* V4Mo3 (space group I4/mmm): WC D(E) averaged from about 0.2 eV below to about 0.2 eV above EF 0.976 states/eV per atom
* CaIrO3-type GeMgO3, (100) in-plane biaxial strain of -1%: PBEsol median of the energy distribution of optical transitions 10.39 eV, elastic strain energy 2.905 meV atom⁻¹, mean in-plane stress σ∥ (positive = tensile) -4.772 GPa
* Pd2Si3 (space group P6_3/mmc, hexagonal), constrained to the Pd2Ge3 lattice: HSE06 calculated energy gap 0.00 eV
* Ga6AlN3As4 (space group Imm2): r²SCAN mass density 5.421 g/cm³, nearest-neighbor distance averaged over all atoms 2.202 angstrom, lattice constant a 3.685 angstrom, b 3.688 angstrom, c-axis length 35.48 angstrom, average N-site bond length (4 nearest neighbors) 2.073 angstrom
* C2H4FNS (space group P-1, triclinic): r2SCAN+D3(BJ) (remark: doubtful: two programs disagree under rev-vdW-DF2) volume 10.9 Å³/atom
* BaSrGa2H10 (space group Imm2): PBEsol+D3 calculated energy gap 2.76 eV
* Co4Hf5W (space group P4/mmm, tetragonal): PET-OMat-S (machine-learned potential) volume 16.3 Å³/atom
* As4CsN3O6 (space group P6/mmm, hexagonal): DD-r2SCANH lowest photon energy hν with α ≥ 10 μm⁻¹ 6.109 eV, reflectance R at λ = 589 nm 8.378 %, real refractive index (589 nm) 1.815, extinction coefficient k at 589 nm 0.000, real refractive index (193 nm) 2.296, extinction coefficient k at 193 nm 0.667
* Ru2WZn (space group P4/mmm, tetragonal), constrained to the WCo2Zn lattice: PET-OMat-S (machine-learned potential) polycrystalline shear modulus in the Voigt-Reuss-Hill approximation 92.55 GPa, VRH-averaged elastic modulus E 259.9 GPa, C11 611.7 GPa, C12 298.7 GPa, C13 447.7 GPa, C33 461.5 GPa
* Au3BiInSn (space group R3, rhombohedral): r²SCAN formation energy per atom -0.04 eV atom⁻¹
* ordered Mo0.5W0.5O3 (space group P4mm, tetragonal), (001)-plane biaxial strain: -3%, cell clamped out of plane: r²SCAN nearest-neighbor distance averaged over all atoms 1.786 angstrom, maximum first-shell bond length around molybdenum 1.850 angstrom
* AlN4Sc2Y (space group Cm, monoclinic): SOGGA11 directional harmonic mean hole mass ⟨1/mh*⟩⁻¹ 0.503 m0